MnFe3Co (I4mm) | MEAM (force field) | Hill-averaged shear modulus GH 79.41 GPa | modulus of elasticity (Hill average) 207.3 GPa | elastic stiffness coefficient c11 226.1 GPa | elastic stiffness coefficient c12 153.4 GPa | elastic stiffness coefficient c13 148.6 GPa | elastic stiffness coefficient c33 241.4 GPa
Zr4NbCN4 (R3m) | MACE-MPA-0 (machine-learned potential) | Hill-averaged shear modulus GH 133.4 GPa | modulus of elasticity (Hill average) 343.0 GPa | elastic stiffness coefficient c11 439.8 GPa | elastic stiffness coefficient c12 175.4 GPa | elastic stiffness coefficient c13 189.5 GPa | elastic stiffness coefficient c33 408.8 GPa